## MoCl5 on N(CH3)2-covered, Si-terminated Mo3Si(110) (N(CH3)2 coverage 3.0 nm⁻²), periodic surface cell of 1.35 square nanometres
rev-vdW-DF2 results
remark: the layer rearranges into a higher form than its reference, and a lower one may exist
minimum adsorbate–surface Mo–Si distance: 2.72 angstrom
minimum Mo-Mo bond length between adsorbate and surface: 2.80 angstrom
minimum adsorbate–surface Cl–Si distance: 2.29 angstrom
minimum adsorbate–surface Cl–Mo distance: 2.55 angstrom
length of the longest Mo-Cl bond within the adsorbed species: 2.49 angstrom

## adsorbed Mo(PF3)3 on the Mo–Si-terminated t-MoSi2(110) surface (t = tetragonal)
rev-vdW-DF2 results
remark: a ligand is bound by another atom than usual
minimum adsorbate–surface Mo–Si distance: 2.36 angstrom
minimum Mo-Mo bond length between adsorbate and surface: 2.51 angstrom
minimum adsorbate–surface P–Mo distance: 2.32 angstrom
length of the longest Mo-F bond within the adsorbed species: 2.53 angstrom
length of the longest Mo-P bond within the adsorbed species: 3.10 angstrom
length of the longest F-P bond within the adsorbed species: 1.66 angstrom